At the HSE06 level, V_O near the a-SiO₂/a-InGaZnO₄ interface, model 2 (6.6 Å into the amorphous InGaZnO4 from interface 1, at a site bonded to 3 Ga + 1 In) (remark: one site in one model; a metastable level; the glass itself may hold the carrier; a nearby site is lower; a lower state of another sort isn't counted; a lower structure may be missing; this method missed its lab check) shows a (+2/+1) charge transition level above the a-InGaZnO₄ VBM of 2.55 eV, a separation between the amorphous InGaZnO₄ conduction-band edge and the +2/+1 trap level, E_C − E_t of 0.08 eV, a (+2/+1) charge transition level above the a-SiO₂ VBM of 3.99 eV and a separation between the amorphous SiO₂ conduction-band edge and the +2/+1 trap level, E_C − E_t of 3.48 eV. At the HSE06 level, oxygen vacancy with 2 incorporated hydrogen atoms near the interface of amorphous Al₂O₃ on amorphous InGaZnO₄ (1.2 Å into the amorphous Al2O3 from interface 1) (remark: one site in one model; one charge is only metastable; the passivant doesn't stay bonded at the defect; includes a wider rearrangement of the stack; its depth differs with its charge; this method missed its lab check) shows a (+2/0) charge transition level above the a-InGaZnO₄ VBM of 3.94 eV.